Calculated properties

Crystal & System & Method & Remark & Result \\
\hline
In on Al's site near the interface of Al2O3 on As-terminated In0.5Ga0.5As(001) & d = 5.1 Å from interface 1 (upper As-terminated In$_{0.5}$Ga$_{0.5}$As(001)/a-Al$_{2}$O$_{3}$ interface) into amorphous Al$_{2}$O$_{3}$, coordinated by 5 O & HSE06 & one site in one model; one charge is only metastable; the glass itself may hold the carrier; includes a wider rearrangement of the stack; not converged with the cell's size; this method missed its lab check & thermodynamic charge-state transition energy (0/-2) measured from the valence band top of amorphous Al$_{2}$O$_{3}$ 4.65 eV; CTL (0/-2) depth below the a-Al$_{2}$O$_{3}$ CBM 0.79 eV \\
V_O near the amorphous-Al$_{2}$O$_{3}$/ZnO(11$\bar{2}$0) interface & 2.3 Å inside the ZnO layer from interface no. 1, 4-fold Zn coordination & HSE06 & one site in one model; a metastable level; this method missed its lab check & thermodynamic charge-state transition energy (+1/0) measured from the valence band top of amorphous Al$_{2}$O$_{3}$ 1.70 eV; CTL (+1/0) depth below the a-Al$_{2}$O$_{3}$ CBM 3.73 eV \\
an O vacancy near the interface of amorphous Al2O3 on bixbyite In2O3(001) & 4.0 Å into the amorphous Al2O3 from interface 1, at a site bonded to 3 Al & HSE06 & one site in one model; one charge is only metastable; includes a wider rearrangement of the stack; not converged with the cell's size; a lower structure may be missing; this method missed its lab check & thermodynamic charge-state transition energy (+2/0) measured from the valence band top of amorphous Al$_{2}$O$_{3}$ 3.65 eV; CTL (+2/0) depth below the a-Al$_{2}$O$_{3}$ CBM 1.78 eV \\
V_O plus 2 N replacing 2 neighboring O, near the a-Al$_{2}$O$_{3}$/a-SiO$_{2}$ heterointerface & a-Al$_{2}$O$_{3}$ side of interface 1, d = 0.6 Å & HSE06 & one site in one model; the glass itself may hold the carrier; includes a wider rearrangement of the stack; this method missed its lab check & thermodynamic charge-state transition energy (-1/-2) measured from the valence band top of amorphous Al$_{2}$O$_{3}$ 5.18 eV \\
near-interface O_i at the GaN(0001)/Al$_{2}$O$_{3}$ interface & interface 2: N-polar GaN (000$\bar{1}$) vs. amorphous Al$_{2}$O$_{3}$, site 2.9 Å inside the Al$_{2}$O$_{3}$, bonded to 2 Al + 1 O when charged 0, to 4 Al when charged -2 & HSE06 & one site in one model; a metastable level; its depth differs with its charge; this method missed its lab check & thermodynamic charge-state transition energy (-1/-2) measured from the valence band top of amorphous Al$_{2}$O$_{3}$ 1.89 eV; CTL (-1/-2) depth below the a-Al$_{2}$O$_{3}$ CBM 3.54 eV \\
Si vacancy near the Al$_{2}$O$_{3}$/4H-SiC(0001) interface & Al$_{2}$O$_{3}$ on Si-face 4H-SiC(0001), interface 1, 3.3 Å deep in the 4H-SiC, site with 4 C neighbours & HSE06 & one site in one model; a metastable level; the defect moves or rebonds away from this site; this method missed its lab check & thermodynamic charge-state transition energy (0/-1) measured from the valence band top of amorphous Al$_{2}$O$_{3}$ 3.65 eV; CTL (0/-1) depth below the a-Al$_{2}$O$_{3}$ CBM 1.79 eV \\
interstitial O near the interface of amorphous Al2O3 on amorphous InGa3Zn2O8 & 3.6 Å into the amorphous Al2O3 from interface 1, bonded to 1 Al + 1 O at charge +1, bonded to 4 Al at charge -2 & HSE06 & one site in one model; a metastable level; this method missed its lab check & thermodynamic charge-state transition energy (-1/-2) measured from the valence band top of amorphous Al$_{2}$O$_{3}$ 1.73 eV; CTL (-1/-2) depth below the a-Al$_{2}$O$_{3}$ CBM 3.70 eV \\